{"formula": "hexagonal RbAlPH", "sg": "P6_3mc", "xc": "PET-OMAD-S (machine-learned potential)", "formation energy [eV/atom]": -0.5}
{"formula": "LiNbCoAl", "sg": "F-43m", "xc": "r²SCAN", "formation energy [eV/atom]": -0.3}
{"formula": "rhombohedral ordered ScSb0.5As0.5", "sg": "R-3m", "xc": "r²SCAN", "formation energy [eV/atom]": -1.4}
{"formula": "orthorhombic IrRhNiAg", "sg": "Cmm2", "xc": "PET-OMat-S (machine-learned potential)", "formation energy [eV/atom]": 0.3}
{"formula": "Cu4Ba2SrCaBi4", "sg": "C2/m", "xc": "r2SCAN+SOC", "remark": "doubtful: it includes the strain energy of another functional's geometry", "formation energy [eV/atom]": -0.6}
{"formula": "NbWSi2C4", "sg": "P3m1", "xc": "RPA@r2SCAN", "formation energy [eV/atom]": 0.1}
{"formula": "monoclinic Zn3Hg5Se4Te4", "sg": "Cm", "case": "Cm chemical order, 58% hetero-pairs", "xc": "DFT-LDA", "remark": "doubtful: it includes the strain energy of another functional's geometry", "formation energy [eV/atom]": -0.3}
{"formula": "rhombohedral Sc4PtNi2Ga", "sg": "R-3m", "xc": "r²SCAN", "formation energy [eV/atom]": -0.8}
{"formula": "cubic MnAgCuAl", "sg": "F-43m", "xc": "vdW-DF-cx", "remark": "doubtful: it includes the strain energy of another functional's geometry", "formation energy [eV/atom]": 0.0}
{"formula": "monoclinic La2Mo2Al2C", "sg": "C2/m", "xc": "BLYP", "remark": "doubtful: it includes the strain energy of another functional's geometry", "formation energy [eV/atom]": -0.3}
{"formula": "cubic Lu2Ni2O7", "sg": "Fd-3m", "xc": "GGA-PBEsol", "formation energy [eV/atom]": -2.1}
{"formula": "orthorhombic Re5In", "sg": "Cmmm", "xc": "SevenNet-l3i5 (machine-learned potential)", "formation energy [eV/atom]": 0.3}